compound; space group; system; functional; ionization potential (IP) [eV]
BaCrO4; Cmcm; (001) surface, 11.9 Å film; LDA+U; 6.95